First-principles data

HfZrO₄ in Pc, No. 7, complex of a lanthanum-for-zirconium substitution and an aluminum-for-zirconium substitution (LaZr–AlZr), polar orthorhombic phase, Hf and Zr in alternate (001) planes, charge -1, spin 1/2, about C1 symmetry, nucleus: La with 8 O at 2.31 to 2.90 Å, part of the defect, 4.48 Å from the atom with the most spin
functional: DD-PBE0 on HSE06 geometries
remark: this charge is never the stable one
Voronoi atomic spin population ρ: 0.017 electrons

monoclinic HfO2 in P21/c, Y on Hf's site next to Zr on Hf's site, charge +1, spin 1, about C1 symmetry, nucleus: Y with 7 O at 2.16 to 2.37 Å, part of the defect, 2.37 Å from the atom with the most spin
functional: HSE
Voronoi atomic spin population ρ: -0.005 electrons
s-projected spin magnetization within the atom's PAW sphere: -0.001 electrons
local p-channel spin population (PAW-sphere projection): -0.003 electrons
d-orbital spin population in the atom's PAW sphere: -0.008 electrons
Nf↑ − Nf↓ in the atom's PAW sphere: 0.001 electrons

hexagonal La₂O₃, complex of hydrogen at an interstitial site and an aluminum-for-lanthanum substitution (Hᵢ–Al(La)), charge 0, spin 1/2, about C1 symmetry, nucleus: La with 7 O at 2.33 to 2.80 Å and 1 H at 2.69 Å, with the most spin
functional: DD-PBE0 on HSE06 geometries
remark: this charge is never the stable one; the cell is far too small for this state
Voronoi atomic spin population ρ: 0.137 electrons

4H-SiC, calcium-for-silicon substitution (CaSi), 4H polytype, charge +1, spin 3/2, on the quasi-cubic site of Si, about Cs symmetry, nucleus: Si with 4 C at 1.83 to 1.89 Å, 3.85 Å from the atom with the most spin, mean of 4 alike
functional: HSE
remark: a state with opposed spins is lower; the ground state is unsure
Voronoi atomic spin population ρ: 0.001 electrons
s-projected spin magnetization within the atom's PAW sphere: -0.003 electrons
local p-channel spin population (PAW-sphere projection): -0.005 electrons
d-orbital spin population in the atom's PAW sphere: 0.008 electrons

C in Fd-3m, As on C's site next to N on C's site, charge +1, spin 1/2, about Cs symmetry, nucleus: C with 4 C at 1.53 to 1.55 Å, 2.34 Å from the atom with the most spin
functional: r²SCAN on HSE06 geometries
Voronoi atomic spin population ρ: 0.022 electrons

hexagonal GaN, iridium-for-gallium substitution (IrGa), charge -1, spin 3/2, about C3v symmetry, nucleus: Ir with 4 N at 2.11 to 2.14 Å, part of the defect and with the most spin
functional: HSE
Voronoi atomic spin population ρ: 2.014 electrons
s-projected spin magnetization within the atom's PAW sphere: 0.100 electrons
local p-channel spin population (PAW-sphere projection): 0.044 electrons
d-orbital spin population in the atom's PAW sphere: 1.694 electrons
Nf↑ − Nf↓ in the atom's PAW sphere: 0.001 electrons

alpha-quartz GeO₂, complex of a silicon-for-germanium substitution and a hafnium-for-germanium substitution (SiGe–HfGe), charge +1, spin 1/2, about C1 symmetry, nucleus: Hf with 4 O at 1.90 to 2.10 Å, part of the defect, 2.1 Å from the atom with the most spin
functional: HSE
remark: HSE06, which gave the structure, may spread the hole too far
Voronoi atomic spin population ρ: -0.017 electrons
s-projected spin magnetization within the atom's PAW sphere: -0.001 electrons
d-orbital spin population in the atom's PAW sphere: -0.018 electrons

diamond cubic Si in Fd-3m, Ga on Si's site next to interstitial Cr, charge +1, spin 2, about Cs symmetry, nucleus: Si with 4 Si at 2.33 to 2.36 Å, 4.88 Å from the atom with the most spin
functional: HSE
Voronoi atomic spin population ρ: 0.018 electrons
s-projected spin magnetization within the atom's PAW sphere: 0.003 electrons
local p-channel spin population (PAW-sphere projection): 0.005 electrons
d-orbital spin population in the atom's PAW sphere: 0.001 electrons

m-ZrO₂, complex of an yttrium-for-zirconium substitution and an yttrium-for-zirconium substitution (YZr–YZr), charge -1, spin 1/2, about C1 symmetry, nucleus: Y with 7 O at 2.18 to 2.32 Å, part of the defect, 2.27 Å from the atom with the most spin
functional: HSE
remark: this charge is never the stable one
Voronoi atomic spin population ρ: -0.004 electrons
s-projected spin magnetization within the atom's PAW sphere: -0.001 electrons
local p-channel spin population (PAW-sphere projection): -0.004 electrons
d-orbital spin population in the atom's PAW sphere: -0.007 electrons

sinoite (Si₂N₂O), nickel-for-silicon substitution (NiSi), charge +1, spin 5/2, about C1 symmetry, nucleus: Si with 1 O at 1.61 Å and 3 N at 1.71 to 1.76 Å, 3.12 Å from the atom with the most spin
functional: HSE
Voronoi atomic spin population ρ: 0.006 electrons
s-projected spin magnetization within the atom's PAW sphere: -0.002 electrons
local p-channel spin population (PAW-sphere projection): -0.005 electrons
d-orbital spin population in the atom's PAW sphere: 0.006 electrons

β-Si₃N₄ in P6₃/m, No. 176, rhodium-for-silicon substitution (RhSi), charge -2, spin 3/2, about Cs symmetry, nucleus: Rh with 4 N at 2.00 to 2.07 Å, part of the defect and with the most spin
functional: r²SCAN on HSE06 geometries
Voronoi atomic spin population ρ: 2.016 electrons

zinc blende GaP, complex of a sulfur-for-phosphorus substitution and a sulfur-for-phosphorus substitution (SP–SP), charge +1, spin 1/2, about C2v symmetry, nucleus: P with 4 Ga at 2.35 to 2.36 Å, 9.75 Å from the atom with the most spin, mean of 2 alike
functional: DD-PBE0 on HSE06 geometries
remark: this charge is never the stable one
Voronoi atomic spin population ρ: 0.007 electrons

zinc-blende GaAs in F-43m, As on Ga's site next to Sn on Ga's site, charge 0, spin 1/2, about Cs symmetry, nucleus: Sn with 4 As at 2.57 to 2.61 Å, part of the defect, 4.87 Å from the atom with the most spin
functional: r²SCAN on HSE06 geometries
Voronoi atomic spin population ρ: 0.006 electrons

monoclinic Ga₂O₃, complex of the gallium vacancy and a calcium-for-gallium substitution (VGa–CaGa), charge -1, spin 1/2, on the Ga site with 4 O at a mean 1.84 Å and the Ga site with 6 O at a mean 2.00 Å, about C1 symmetry, nucleus: O with 1 O at 1.30 Å, 1 Ga at 2.18 Å and 1 Ca at 2.37 Å, with the most spin
functional: r²SCAN on HSE06 geometries
Voronoi atomic spin population ρ: 0.476 electrons

hafnon (HfSiO₄), bismuth-for-hafnium substitution (BiHf), charge 0, spin 1/2, about D2d symmetry, nucleus: Si with 4 O at 1.62 to 1.63 Å, 3.67 Å from the atom with the most spin, mean of 4 alike
functional: DD-PBE0 on HSE06 geometries
Voronoi atomic spin population ρ: 0.003 electrons

wurtzite AlN in P6₃mc, No. 186, complex of a sulfur-for-nitrogen substitution and a boron-for-aluminum substitution (SN–BAl), charge 0, spin 1/2, about Cs symmetry, nucleus: Al with 4 N at 1.90 to 1.93 Å, 3.12 Å from the atom with the most spin, mean of 2 alike
functional: r²SCAN on HSE06 geometries
remark: this charge is never the stable one
Voronoi atomic spin population ρ: 0.016 electrons

α-Ge, complex of a vacancy and substitutional carbon (VGe–CGe), at the measured lattice, charge -3, spin 1/2, about Cs symmetry, nucleus: Ge with 4 Ge at 2.45 to 2.49 Å, 3.54 Å from the atom with the most spin, mean of 2 alike
functional: r²SCAN on HSE06 geometries
Voronoi atomic spin population ρ: 0.042 electrons

sapphire (Al₂O₃), complex of a fluorine-for-oxygen substitution and a carbon-for-aluminum substitution (FO–CAl), charge +1, spin 1/2, about C1 symmetry, nucleus: F with 3 Al at 1.85 to 2.11 Å, part of the defect, 2.97 Å from the atom with the most spin
functional: HSE
Voronoi atomic spin population ρ: 0.001 electrons

cubic Y2O3 in Ia-3, F on O's site next to F on O's site, charge -1, spin 1/2, about C1 symmetry, nucleus: Y with 6 O at 2.25 to 2.37 Å, 3.65 Å from the atom with the most spin
functional: HSE
Voronoi atomic spin population ρ: 0.131 electrons
s-projected spin magnetization within the atom's PAW sphere: 0.005 electrons
local p-channel spin population (PAW-sphere projection): 0.022 electrons
d-orbital spin population in the atom's PAW sphere: 0.063 electrons
Nf↑ − Nf↓ in the atom's PAW sphere: 0.004 electrons

zinc blende SiGe, manganese at an interstitial site (Mnᵢ), an ordered alloy, charge +2, spin 5/2, about Td symmetry, nucleus: Si with 4 Ge at 2.40 Å, 4.63 Å from the atom with the most spin, mean of 12 alike
functional: DD-PBE0 on HSE06 geometries
Voronoi atomic spin population ρ: 0.008 electrons

rutile TiO2 in P42/mnm, Mo on Ti's site, charge -1, spin 3/2, about D2h symmetry, nucleus: Ti with 6 O at 1.90 to 2.01 Å, 2.95 Å from the atom with the most spin, mean of 2 alike
functional: r²SCAN on HSE06 geometries
Voronoi atomic spin population ρ: 0.064 electrons

hexagonal BN, complex of antisite boron on the nitrogen sublattice and an aluminum-for-boron substitution (BN–AlB), at the measured lattice, charge +1, spin 1/2, about Cs symmetry, nucleus: Al with 3 N at 1.77 to 1.99 Å, part of the defect, 2.19 Å from the atom with the most spin
functional: PBEsol on HSE06 geometries
Voronoi atomic spin population ρ: 0.115 electrons

zircon (ZrSiO₄), complex of hydrogen at an interstitial site and hydrogen at an interstitial site (Hᵢ–Hᵢ), charge -1, spin 1/2, about C1 symmetry, nucleus: Zr with 8 O at 2.19 to 2.33 Å and 1 H at 2.31 Å, with the most spin
functional: PBEsol on HSE06 geometries
remark: this charge is never the stable one
Voronoi atomic spin population ρ: 0.403 electrons